Simulation summary

When an H atom (neighbours Zn at 1.57 Å (which has 3 O), Zn at 1.80 Å (3 O); nearest O at 2.19 and 2.84 Å) at an O vacancy holding one H (charge 0; as H on metal; the missing O was bonded to 2 In and 1 Zn; nearest metals In at 1.9 Å, In at 2.1 Å, Zn at 2.1 Å, Ga at 3.3 Å and Zn at 3.4 Å) in amorphous InGaZnO4 (cooled at 3 K/ps) is calculated with LAK on r2SCAN geometries (remark: not checked against measurements; a learned potential made the glass; it may ionize in a larger cell; this form is never the stable one in HSE06), the ¹H isotropic hyperfine parameter a is 76.9 MHz, the ¹H hyperfine coupling tensor principal component (smallest in magnitude) is 72.4 MHz, the principal ¹H hyperfine coupling constant of intermediate magnitude is 73.1 MHz and the ¹H HFCC (largest-magnitude principal component) is 85.3 MHz.